Calculated properties

Task: estimate the a collision-limit estimate on CCSD(T)//PBE0-D3(BJ) result for the gas-phase reaction [ZnMeF]2 → 2 ZnMeF (remark: not checked against measurements).
Answer: upper bound on log10(k∞/s⁻¹) at 200 °C 2.6, upper bound on log10(k∞/s⁻¹) at 300 °C 5.0 and upper bound on log10(k∞/s⁻¹) at 400 °C 6.7

Task: estimate the a collision-limit estimate on ωB97M-V//PBE0-D3(BJ) result for the gas-phase reaction PbI3 → PbI2 + I (remark: not checked against measurements).
Answer: upper bound on log10(k∞/s⁻¹) at 200 °C 11.0, upper bound on log10(k∞/s⁻¹) at 300 °C 11.9 and upper bound on log10(k∞/s⁻¹) at 400 °C 12.6

Q: What does a collision-limit estimate on r2SCAN-D4//PBE0-D3(BJ) give for the gas-phase reaction SiCpH3 → SiCpH2 + H (remark: not checked against measurements)?
A: The upper bound on log10(k∞/s⁻¹) at 200 °C is -22.9, the upper bound on log10(k∞/s⁻¹) at 300 °C is -15.9 and the upper bound on log10(k∞/s⁻¹) at 400 °C is -11.0.

Task: estimate the a collision-limit estimate on PBE0-D3(BJ) result for the gas-phase reaction [InMe2(NEt2)]2 → 2 InMe2(NEt2) (remark: not checked against measurements).
Answer: upper bound on log10(k∞/s⁻¹) at 200 °C -0.9, upper bound on log10(k∞/s⁻¹) at 300 °C 2.7 and upper bound on log10(k∞/s⁻¹) at 400 °C 5.2

Q: What does a collision-limit estimate on r2SCAN-D4//PBE0-D3(BJ) give for the gas-phase reaction ScCp2F → ScCp2 + F (remark: not checked against measurements)?
A: The upper bound on log10(k∞/s⁻¹) at 200 °C is -51.7, the upper bound on log10(k∞/s⁻¹) at 300 °C is -39.7 and the upper bound on log10(k∞/s⁻¹) at 400 °C is -31.3.

Q: What does a collision-limit estimate on CCSD(T)//PBE0-D3(BJ) give for the gas-phase reaction BiBr → Bi + Br (remark: not checked against measurements; spin-orbit coupling is treated only roughly)?
A: The upper bound on log10(k∞/s⁻¹) at 200 °C is -11.7, the upper bound on log10(k∞/s⁻¹) at 300 °C is -7.1 and the upper bound on log10(k∞/s⁻¹) at 400 °C is -3.9.

Task: estimate the a collision-limit estimate on ωB97M-V//PBE0-D3(BJ) result for the gas-phase reaction Ni(Me-amd)2 → Ni(Me-amd) + Me-amd (Me-amd: N,N'-dimethylacetamidinato) (remark: not checked against measurements; unsure, as CCSD(T) disagrees).
Answer: upper bound on log10(k∞/s⁻¹) at 200 °C -17.3, upper bound on log10(k∞/s⁻¹) at 300 °C -10.5 and upper bound on log10(k∞/s⁻¹) at 400 °C -5.8

Task: estimate the a collision-limit estimate on CCSD(T)//PBE0-D3(BJ) result for the gas-phase reaction [ZnCl(NEtMe)]2 → 2 ZnCl(NEtMe) (remark: not checked against measurements).
Answer: upper bound on log10(k∞/s⁻¹) at 200 °C -1.8, upper bound on log10(k∞/s⁻¹) at 300 °C 2.1 and upper bound on log10(k∞/s⁻¹) at 400 °C 4.8

Task: estimate the a collision-limit estimate on PBE0-D3(BJ) result for the gas-phase reaction PMe2(OMe) → PMe2 + OMe (remark: not checked against measurements).
Answer: upper bound on log10(k∞/s⁻¹) at 200 °C -17.6, upper bound on log10(k∞/s⁻¹) at 300 °C -11.3 and upper bound on log10(k∞/s⁻¹) at 400 °C -6.9

Task: estimate the a collision-limit estimate on r2SCAN-D4//PBE0-D3(BJ) result for the gas-phase reaction V(iBu)Cl3 → VCl3 + iBu (remark: not checked against measurements).
Answer: upper bound on log10(k∞/s⁻¹) at 200 °C -0.2, upper bound on log10(k∞/s⁻¹) at 300 °C 3.4 and upper bound on log10(k∞/s⁻¹) at 400 °C 5.8

Task: estimate the a collision-limit estimate on CCSD(T)//PBE0-D3(BJ) result for the gas-phase reaction InMe2(NHtBu) → InMe2 + NHtBu (remark: not checked against measurements).
Answer: upper bound on log10(k∞/s⁻¹) at 200 °C -13.3, upper bound on log10(k∞/s⁻¹) at 300 °C -7.4 and upper bound on log10(k∞/s⁻¹) at 400 °C -3.3

Q: What does a collision-limit estimate on ωB97M-V//PBE0-D3(BJ) give for the gas-phase reaction Mo(OEt)4 → Mo(OEt)3 + OEt (remark: not checked against measurements)?
A: The upper bound on log10(k∞/s⁻¹) at 200 °C is -14.3, the upper bound on log10(k∞/s⁻¹) at 300 °C is -8.4 and the upper bound on log10(k∞/s⁻¹) at 400 °C is -4.2.

Task: estimate the a collision-limit estimate on PBE0-D3(BJ) result for the gas-phase reaction NiCp(allyl) → NiCp + allyl (remark: not checked against measurements).
Answer: upper bound on log10(k∞/s⁻¹) at 200 °C -11.5, upper bound on log10(k∞/s⁻¹) at 300 °C -6.0 and upper bound on log10(k∞/s⁻¹) at 400 °C -2.1

Task: estimate the a collision-limit estimate on PBE0-D3(BJ) result for the gas-phase reaction InMe2(OMe) → InMe2 + OMe (remark: not checked against measurements).
Answer: upper bound on log10(k∞/s⁻¹) at 200 °C -15.5, upper bound on log10(k∞/s⁻¹) at 300 °C -9.5 and upper bound on log10(k∞/s⁻¹) at 400 °C -5.3

Q: What does a collision-limit estimate on CCSD(T)//PBE0-D3(BJ) give for the gas-phase reaction [Zn(OH)2]2 → 2 Zn(OH)2 (remark: not checked against measurements)?
A: The upper bound on log10(k∞/s⁻¹) at 200 °C is -0.5, the upper bound on log10(k∞/s⁻¹) at 300 °C is 2.7 and the upper bound on log10(k∞/s⁻¹) at 400 °C is 5.0.

Q: What does a collision-limit estimate on r2SCAN-D4//PBE0-D3(BJ) give for the gas-phase reaction SnI2 → SnI + I (remark: not checked against measurements; spin-orbit coupling is treated only roughly)?
A: The upper bound on log10(k∞/s⁻¹) at 200 °C is -12.6, the upper bound on log10(k∞/s⁻¹) at 300 °C is -7.7 and the upper bound on log10(k∞/s⁻¹) at 400 °C is -4.2.